Computed values

Formula	Space group	Theory	Result	observed
alpha-calcium borohydride	Fddd, orthorhombic	r²SCAN	E_above_hull 0.0 meV/atom; cohesive energy Ec 3.42 eV/atom; density 1.11 g/cm3	Ca(BH4)2 (phase not stated): density 1.069 g/cm³
MnSnO3	R-3c	r²SCAN+U	in-plane electron effective mass m*ab 0.28 m0; electron m* (∥ c) 0.27 m0	-
monoclinic K₂Pd(SCN)₄	P2₁/c, monoclinic	r²SCAN	2p orbital population per N atom (occupied states) 3.6; occupied N 2p band center relative to the valence band maximum -3.40 eV; 3p orbital population per S atom (occupied states) 4.2; occupied S 3p band center relative to the valence band maximum -2.82 eV	-
monoclinic Nb₆VW₂	C2/m, monoclinic	r²SCAN	stiffness coefficient c44 23.5 GPa; stiffness coefficient c55 41.0 GPa; stiffness coefficient c66 29.4 GPa; stiffness coefficient c15 19.2 GPa; stiffness coefficient c25 4.4 GPa; stiffness coefficient c35 -23.7 GPa	-
rhombohedral MgRh₃In₃	R3̄m, rhombohedral	r²SCAN	width of the hyperbolic frequency range 0.00 eV; mean imaginary part of the interband dielectric function from 800 to 2500 nm 36	-
LaMg3In2	Immm	r²SCAN	plasma frequency 2.17 eV; root-mean-square Fermi velocity 4.62 ×10⁵ m/s; bulk resistivity × electron mean free path 51.3 ×10⁻¹⁶ Ω m²; minimum plasma frequency 2.01 eV; Drude plasma energy (maximum over directions) 2.30 eV; ρλ along the most favorable axis 47.8 ×10⁻¹⁶ Ω m²	-
CsMo3O8	P-3m1	r²SCAN+U shifted to the HSE06 gap	long-wavelength refractive index 2.04; high-frequency relative permittivity 4.16; index of refraction at 589 nm 2.25; optical anisotropy Δn in the long-wavelength limit 0.041; birefringence value (Δn) at λ = 589 nm 0.153; direct-transition absorption onset at α = 1 × 10⁴ cm⁻¹ 2.41 eV	-
tetragonal Zr₈Rh₃Cu	P4/mmm, tetragonal	r²SCAN	CIELAB lightness L* 81; CIELAB red-green coordinate a* -1; b* 3; C*ab 3	-
double perovskite CaMnTi₂O₆	P4₂mc, tetragonal	r²SCAN+U	in-plane (ab) hole effective mass 2.7 m0	-
HfCu8In3	R3m	r²SCAN	CIELAB lightness L* 85; CIELAB red-green coordinate a* 1; b* 5; C*ab 5	-
orthorhombic CaLaPdAu	Amm2, orthorhombic	r²SCAN	CIELAB lightness L* 74; CIELAB red-green coordinate a* -2; b* 0.00; C*ab 2	-
tetragonal Ca₈AuBi₅	I4̄, tetragonal	r²SCAN+rVV10	average Bader charge of Ca 1.38 e; average Bader charge of Au -1.22 e; average Bader charge of Bi -1.96 e	-
hexagonal ZrNiAs	P6₃/mmc, hexagonal	r²SCAN	interband ε2 at 0.5 eV 40; interband ε2 at 0.75 eV 57; interband ε2 at 1 eV 36; interband ε2 at 1.25 eV 26; interband ε2 at 1.5 eV 20; interband ε2 at 2 eV 23	-
orthorhombic silver chromate	Fddd, orthorhombic	r²SCAN with spin–orbit coupling	VB spin splitting 0.00 meV; spin-splitting parameter α of the valence band 0.00 eV Å; spin splitting ΔCB 0.00 meV; coefficient α of the linear-in-k spin splitting in the conduction band 0.00 eV Å	-
hexagonal Zr₂Mn₃Sn	P6₃/mmc, hexagonal	r²SCAN	ΔEf -0.29 eV/atom	-
orthorhombic Gd₃Sn₇	Cmmm, orthorhombic	r²SCAN	interband ε2 at 0.5 eV 88; interband ε2 at 0.75 eV 65; interband ε2 at 1 eV 47; interband ε2 at 1.25 eV 40; interband ε2 at 1.5 eV 32; interband ε2 at 2 eV 24	-